K₂PrCl₅ [Pnma] by r2SCAN+rVV10 -> volume 27.1 Å³ per atom
rhombohedral Mn<sub>3</sub>CoNi<sub>2</sub> [R32] by r2SCAN meta-GGA -> ΔE<sub>f</sub> -0.01 eV per atom
cubic Mn<sub>5</sub>Al<sub>8</sub> [I-43m] by r2SCAN meta-GGA -> shear modulus μ 72 GPa, elastic modulus (E) 176 GPa
orthorhombic Na<sub>2</sub>MgS<sub>2</sub> [Ibam] by r2SCANh -> computed band gap E<sub>g</sub> 4.02 eV
monoclinic ZnGe<sub>2</sub>MoO<sub>8</sub> [P2] by r2SCAN meta-GGA -> compression modulus 190 GPa
half-Heusler ScPtSb [F-43m] by r2SCAN meta-GGA -> ΔE<sub>f</sub> -1.31 eV per atom
monoclinic AgRuTaO<sub>5</sub> [P2<sub>1</sub>/c] by r2SCAN meta-GGA -> volume 11.7 Å³ per atom
rhombohedral Ca<sub>2</sub>Pd<sub>2</sub>Te [R-3m] by r2SCAN meta-GGA -> compression modulus 59 GPa
orthorhombic RbN<sub>2</sub> [Immm] by r2SCAN meta-GGA -> volume 23.1 Å³ per atom
CeCoB4 [P4/mmm] by r2SCAN meta-GGA -> highest magnetic moment on any atom 0.39 Bohr magnetons, spontaneous magnetization 0.09 T, abs(P(E<sub>F</sub>)) 10 %, magnetic energy difference ΔE = E<sub>other</sub> − E<sub>FM</sub> (lowest-energy other order) 5 meV per magnetic atom
rhombohedral As<sub>2</sub>TeSe<sub>2</sub> [R3m] by r2SCAN+D4 -> ΔE<sub>f</sub> -0.07 eV per atom
LiAgGeO2 [I-4] by r2SCAN meta-GGA -> ρ 4.84 g/cm³, energy above the lowest-energy combination of other phases 274 meV/atom, cohesive energy of the solid 4.08 eV per atom
orthorhombic NiGe<sub>4</sub> [Pmm2] by r2SCAN meta-GGA -> ΔE<sub>f</sub> -0.05 eV per atom
orthorhombic YHf<sub>3</sub>N<sub>3</sub> [Pnnm] by r2SCAN meta-GGA -> ΔE<sub>f</sub> -1.68 eV per atom
Hf2Fe2BeSiH2 [C2/m] by DFT (PBEsol) (remark: the magnetic order is undecided) -> magnetic moment 0.25 μB/atom
orthorhombic W<sub>3</sub>O<sub>5</sub> [Pnma] by r2SCAN meta-GGA -> highest magnetic moment on any atom 0.32 Bohr magnetons, spontaneous magnetization 0.00 T, magnetic energy difference ΔE = E<sub>other</sub> − E<sub>FM</sub> (lowest-energy other order) -8 meV per magnetic atom
Re₃MnC [P6₃mc] by r2SCAN meta-GGA -> ρ 16.28 g/cm³, energy above the lowest-energy combination of other phases 120 meV/atom, cohesive energy of the solid 6.63 eV per atom, density of states at the Fermi energy 0.59 per eV per atom
Y2Co2Pd [I4/mmm] by DFT (PBEsol) -> compression modulus 102 GPa
tetragonal Ba<sub>2</sub>V<sub>4</sub>As<sub>3</sub>Te [P4/mmm] by r2SCAN meta-GGA -> ΔE<sub>f</sub> -0.85 eV per atom
orthorhombic CdMn<sub>3</sub>Ti<sub>2</sub>O<sub>8</sub> [Imm2] by HSE06 hybrid DFT -> highest magnetic moment on any atom 4.17 Bohr magnetons, spontaneous magnetization 0.00 T, magnetic energy difference ΔE = E<sub>other</sub> − E<sub>FM</sub> (lowest-energy other order) -39 meV per magnetic atom
Cr5Nb2W2O18 [P-421m] by a test of r2SCAN+U's magnetic order (no splitting calculated) -> HSE06-calculated average altermagnetic (AM) splitting of opposite-spin bands 0.000 eV
orthorhombic MgReN<sub>3</sub> [Cmme] by r2SCAN meta-GGA -> shear modulus μ 24 GPa, elastic modulus (E) 66 GPa
tetragonal In<sub>2</sub>GaAlAs<sub>4</sub> [I-4] by HSE06 hybrid DFT -> computed band gap E<sub>g</sub> 1.18 eV
tetragonal CaLa<sub>3</sub>Mg<sub>5</sub> [I4<sub>1</sub>/amd] by r2SCAN meta-GGA -> computed band gap E<sub>g</sub> 0.00 eV
L10 CoNi by PBEsol+DMFT at 600 K with a fixed double counting, paramagnetic -> paramagnetic DMFT band gap 0.0 eV, DMFT mass enhancement 1/Z 2.31, Sommerfeld coefficient γ per formula unit from DMFT 39.5 mJ/(mol K²), highest DMFT-calculated instantaneous local moment along the quantization axis 1.68 Bohr magnetons, largest screened local moment along one axis from paramagnetic DMFT 1.02 Bohr magnetons
cubic BaB<sub>8</sub> [Im-3m] by r2SCAN meta-GGA -> ρ 3.67 g/cm³, cohesive energy of the solid 6.03 eV per atom, density of states at the Fermi energy 0.12 per eV per atom
tetragonal SrRu<sub>2</sub>O<sub>4</sub> [I4<sub>1</sub>md], without spin polarization by r2SCAN meta-GGA -> volume 13.8 Å³ per atom
triclinic CaSc<sub>5</sub>Mn<sub>3</sub> [P1] by r2SCAN meta-GGA -> volume 24.2 Å³ per atom
monoclinic BiFeO<sub>4</sub> [P2/c] by r2SCAN+U -> ρ 7.70 g/cm³, energy above the lowest-energy combination of other phases 33 meV/atom
orthorhombic La<sub>5</sub>Rh<sub>3</sub>Se<sub>2</sub> [Cmmm] by derived from ABINIT (r2SCAN) and from the RPA on formation and cohesion (on r2SCAN's orbitals) -> RPA correction to the DFT formation energy 0.14 eV per atom
triclinic Mg<sub>3</sub>Pd<sub>5</sub>Ti<sub>3</sub>O<sub>19</sub> [P-1] by r2SCAN+U -> ΔE<sub>f</sub> -1.88 eV per atom
monoclinic FeO<sub>3</sub> [C2/m] by r2SCAN+U -> magnetic moment 0.00 μB/atom